Calculations on an O atom (bonded to 2 In and 1 Ga; to 2 In, 1 Ga and 1 Zn without the defect; 2.73 Å from the defect) at an O vacancy (charge +2; the missing O was bonded to 2 In, 1 Ga and 1 Zn; nearest metals In at 2.3 Å, Zn at 2.4 Å, In at 2.5 Å, Ga at 2.8 Å and Zn at 3.3 Å) in amorphous InGaZnO4 with HSE06 on r2SCAN geometries (remark: such values missed their lab check; a learned potential made the glass) yield an oxygen-17 quadrupolar coupling C_Q of 3.29 MHz.
With r2SCAN with semicore states, we obtain for an O atom (bonded to 2 In, 1 Ga and 1 Zn at 1.87 to 2.54 Å) in a-In–Ga–Zn–O with cation ratio In:Ga:Zn = 2:1:1 (quenched sample no. 3, free of defects) (remark: such values missed their lab check; a learned potential made the glass) an oxygen-17 quadrupolar coupling C_Q of 3.39 MHz.
Calculations on an O atom (bonded to 2 In, 1 Ga and 1 Zn; 3.69 Å from the defect) at interstitial H (charge -1; as a hydroxyl; nearest metals In at 2.7 Å, In at 2.8 Å, In at 2.9 Å, In at 3.0 Å and Zn at 3.1 Å) in a-In–Ga–Zn–O with cation ratio In:Ga:Zn = 3:1:1 with HSE06 on r2SCAN geometries (remark: such values missed their lab check; a learned potential made the glass; metals trap two of the electrons, and in HSE06 such forms are almost never as stable as charge +1; includes a lasting rearrangement of the glass) yield an oxygen-17 quadrupolar coupling C_Q of -3.64 MHz.
With r2SCAN with semicore states, we obtain for an O atom (bonded to 3 Ga at 1.84 to 1.91 Å) in a-In–Ga–Zn–O with cation ratio In:Ga:Zn = 1:4:1 (quenched sample no. 2, free of defects) (remark: such values missed their lab check; a learned potential made the glass) an oxygen-17 quadrupolar coupling C_Q of 5.64 MHz.
With LAK on r2SCAN geometries, we obtain for an O atom (bonded to 3 In and 1 Zn; 3.29 Å from the defect) at an O vacancy holding one H (charge -1; as H on metal; the missing O was bonded to 1 In, 1 Ga and 2 Zn; nearest metals Ga at 1.7 Å, Zn at 2.1 Å, In at 2.5 Å, Zn at 2.9 Å and Zn at 3.5 Å) in amorphous In-Ga-Zn oxide (In:Ga:Zn = 4:2:3) (remark: such values missed their lab check; a learned potential made the glass; it may ionize in a larger cell; metals trap two of the electrons, and in HSE06 such forms are almost never as stable as charge +1) an oxygen-17 quadrupolar coupling C_Q of -2.60 MHz.
With r2SCAN, we obtain for an O atom (bonded to 1 In and 3 Zn at 1.93 to 2.16 Å) in amorphous In-Zn oxide (In:Zn = 1:3) (defect-free, quenched sample 2) (remark: such values missed their lab check; a learned potential made the glass) an oxygen-17 quadrupolar coupling C_Q of -1.80 MHz and a quadrupolar asymmetry of 0.72.
With r2SCAN, we obtain for an O atom (bonded to 2 In and 1 Ga at 1.94 to 2.13 Å) in amorphous In-Ga oxide (In:Ga = 1:2) (defect-free, quenched sample 1) (remark: such values missed their lab check; a learned potential made the glass) an oxygen-17 quadrupolar coupling C_Q of 5.14 MHz and a quadrupolar asymmetry of 0.73.
Calculations on an O atom (bonded to 1 Ga and 3 Zn at 1.86 to 2.19 Å) in amorphous In-Ga-Zn oxide (In:Ga:Zn = 1:1:2) (defect-free, quenched sample 4) with LAK on r2SCAN geometries (remark: such values missed their lab check; a learned potential made the glass; the sign means little, as η is near 1) yield an oxygen-17 quadrupolar coupling C_Q of 2.79 MHz.
Calculations on an O atom (bonded to 2 In and 2 Zn; 3.10 Å from the defect) at an O vacancy holding one H (charge +1; as H on metal; the missing O was bonded to 2 In and 2 Zn; nearest metals Zn at 1.9 Å, In at 2.1 Å, In at 2.9 Å, Zn at 3.1 Å and Ga at 3.1 Å) in a-In–Ga–Zn–O with cation ratio In:Ga:Zn = 3:1:2 with HSE06 on r2SCAN geometries (remark: such values missed their lab check; a learned potential made the glass; the sign means little, as η is near 1) yield an oxygen-17 quadrupolar coupling C_Q of -0.79 MHz.
Calculations on an O atom (bonded to 3 In and 1 Ga; 3.65 Å from the defect) at interstitial H (charge +1; as a hydroxyl; nearest metals Ga at 2.5 Å, In at 2.7 Å, Ga at 2.9 Å, Ga at 3.2 Å and In at 3.2 Å) in amorphous In-Ga mixed oxide with a molar In-to-Ga ratio of 3:1 with LAK on r2SCAN geometries (remark: such values missed their lab check; a learned potential made the glass) yield an oxygen-17 quadrupolar coupling C_Q of -3.41 MHz.
With r2SCAN, we obtain for an O atom (bonded to 1 In and 2 Ga at 1.82 to 2.12 Å) in a-In–Ga–Zn–O with cation ratio In:Ga:Zn = 2:2:1 (quenched sample no. 5, free of defects) (remark: such values missed their lab check; a learned potential made the glass) an oxygen-17 quadrupolar coupling C_Q of 4.45 MHz and a quadrupolar asymmetry of 0.79.
With HSE06 on r2SCAN geometries, we obtain for an O atom (bonded to 4 In at 2.15 to 2.55 Å) in amorphous In2O3 (quenched sample no. 2, free of defects) (remark: such values missed their lab check; a learned potential made the glass) an oxygen-17 quadrupolar coupling C_Q of 2.85 MHz.
Calculations on an O atom (bonded to 1 In and 2 Zn; 2.99 Å from the defect) at an O vacancy (charge 0; the missing O was bonded to 1 In, 2 Ga and 1 Zn; nearest metals Ga at 1.7 Å, Ga at 1.7 Å, Zn at 1.8 Å, In at 2.7 Å and Ga at 3.2 Å) in amorphous In-Ga-Zn oxide (In:Ga:Zn = 1:3:6) with LAK on r2SCAN geometries (remark: such values missed their lab check; a learned potential made the glass; the sign means little, as η is near 1) yield an oxygen-17 quadrupolar coupling C_Q of -3.18 MHz.
Calculations on an O atom (bonded to 1 In and 3 Zn at 1.91 to 2.22 Å) in a-In–Ga–Zn–O with cation ratio In:Ga:Zn = 2:1:2 (quenched sample no. 1, free of defects) with HSE06 on r2SCAN geometries (remark: such values missed their lab check; a learned potential made the glass) yield an oxygen-17 quadrupolar coupling C_Q of 1.88 MHz.
With r2SCAN, we obtain for an O atom (bonded to 3 In; to 4 In without the defect; 2.44 Å from the defect) at interstitial H (charge -1; as H on metal; nearest metals In at 1.8 Å, In at 2.5 Å, In at 2.9 Å, In at 3.2 Å and Zn at 3.3 Å) in a-In–Ga–Zn–O with cation ratio In:Ga:Zn = 2:1:3 (remark: such values missed their lab check; a learned potential made the glass; usually not the lowest form at this charge) an oxygen-17 quadrupolar coupling C_Q of 5.24 MHz and a quadrupolar asymmetry of 0.52.
With LAK on r2SCAN geometries, we obtain for an O atom (bonded to 1 In and 2 Ga at 1.80 to 2.16 Å) in amorphous In-Ga-Zn oxide (In:Ga:Zn = 1:2:1) (defect-free, quenched sample 4) (remark: such values missed their lab check; a learned potential made the glass) an oxygen-17 quadrupolar coupling C_Q of 5.96 MHz.